First-principles data

ordered Ba1.5Ca0.5RhO4 (space group No. 164) was studied in HSE06 (remark: doubtful: it includes the strain energy of another functional's geometry), where its formation enthalpy equals -1.83 eV/atom.
C17H22B10 (space group No. 2) (P = 1.5 GPa) was studied in HSE06+D3(BJ), where its calculated VBM–CBM gap equals 2.55 eV.
Within PBEsol, ordered MnSe0.5Te0.5 (space group No. 156) (in the unit cell of Cd2SeTe) is found to have a modulus of rigidity (Hill average) of 13.94 GPa, a VRH Young's modulus of 35.87 GPa, a C11 of 46.78 GPa, a C12 of 19.22 GPa, a C13 of 17.08 GPa and a C33 of 52.34 GPa.
Within r2SCAN, UAu2 (space group No. 191) (remark: not the ground state; doubtful: it relaxed to a cell whose proportions differ from the given one's by over 8%) is found to have a wavenumber of the lowest-lying optical phonon at the Brillouin zone centre (negative if imaginary) of 67.31 cm⁻¹.
Within PBEsol, Cu2In (space group No. 12) is found to have a density of states N(E) averaged over approximately E_F ± 0.2 eV of 0.249 states/eV per atom.
Hg4P2BrCl (space group I-4) was studied in r2SCAN, where its formation enthalpy equals -0.25 eV/atom.
Within r2SCAN+D3(BJ), Pt5S8Se2 (space group P-3m1) (+2% uniaxial strain along [1-100]) is found to have a V/N of 19.0 Å³/atom.
Sc3VN4 (space group No. 13) was studied in HSE06, where its largest atomic spin magnetic moment equals 1.675 μB.
Co2Pt6Ni (space group No. 69) was studied in EAM (force field), where its bulk modulus B_0 equals 249 GPa.
LaAu2Li2 (space group No. 139) ((001)-plane biaxial strain: +0.8%) was studied in AM05, where its V/N equals 20.6 Å³/atom.
Within HSE06, Zr4PSe5 (space group No. 12) ((001)-plane biaxial strain: +2.4%) is found to have a V/N of 23.7 Å³/atom.
Within LDA, TaMn2AlB4 (space group No. 47) is found to have a density of states N(E) averaged over approximately E_F ± 0.2 eV of 0.563 states/eV per atom, a spin polarisation of the electronic states near the Fermi level of 37.09 % and a largest atomic spin magnetic moment of 0.812 μB.
Within r2SCAN, Ba4Zn6TlSiSn8 (space group No. 121) is found to have a formation enthalpy of -0.40 eV/atom.
Within r2SCAN, BaSr2Zn3O6 (space group No. 5) is found to have a formation enthalpy of -2.28 eV/atom.
Na2LiCu3Ge6 (space group R32) was studied in PET-OMat-S (machine-learned potential), where its V/N equals 21.7 Å³/atom.
When CrN (fcc, Fm-3m) is measured, the density is 6.12 g/cm³. CrN (space group No. 186) was studied in r2SCAN, where its density equals 6.742 g/cm³, its average nearest-neighbor distance equals 1.973 angstrom, its unit cell dimension a equals 5.439 angstrom, its lattice parameter c equals 5.076 angstrom and its min. NN distance for Cr equals 1.971 angstrom.
Within MACE-MPA-0 (machine-learned potential), RuBi2AlO6 (space group R-3) (remark: without LO-TO splitting) is found to have a highest-frequency Γ mode without LO–TO splitting of 578 cm⁻¹.
Within PBEsol, EuAu (space group No. 63) (under biaxial strain of +1.6% in the (001) plane, other dimensions fixed) is found to have a net magnetization of 3.56 Bohr magnetons per atom.
Within PBEsol, Mg2YBiO6 (space group No. 146) (remark: doubtful) is found to have a hole conductivity effective mass (directional harmonic mean) of 3.308 m_e.
Within PBEsol, ordered Ta0.25Nb0.75As0.25P0.75 (space group No. 8) (P = 10 GPa) is found to have a density of states N(E) averaged over approximately E_F ± 0.2 eV of 0.131 states/eV per atom.
A15 Mo3Si (space group Pm-3n) (+3% biaxial strain in the (001) plane, other dimensions held) was studied in LDA (remark: doubtful), where its density of states N(E) averaged over approximately E_F ± 0.2 eV equals 0.539 states/eV per atom.
Within PBEsol, HfSnO4 (space group No. 115) (P = 3 GPa) is found to have an effective mass of electrons of 0.29 m_e.
PbGe2SSe2 (space group No. 156) was studied in PBEsol, where its V/N equals 22.9 Å³/atom.
Within MACE-MPA-0+D3(BJ) (machine-learned potential), Hg2Mg4S3Se3 (space group No. 156) is found to have a modulus of rigidity (Hill average) of 15.64 GPa, a VRH Young's modulus of 42.70 GPa, a C11 of 76.48 GPa, a C12 of 47.56 GPa, a C13 of 35.92 GPa and a C33 of 84.07 GPa.